DFT results

Calculations on NaP$_{3}$O$_{8}$ in No. 12 (under uniaxial strain of -3% in the [001] direction) with hybrid DFT (HSE06) yield a computed energy band gap of 6.8 eV.